* Ge, substitutional Y (YGe), at the measured lattice, charge -1, atom: Ge with 3 Ge at 2.44 to 2.46 Å and 1 Y at 2.81 Å, 2.8 Å from the defect: r2SCAN ground-state Bader charge of Ge -0.33 e, Ge Bader charge variation ΔQ with respect to the perfect lattice -0.33 e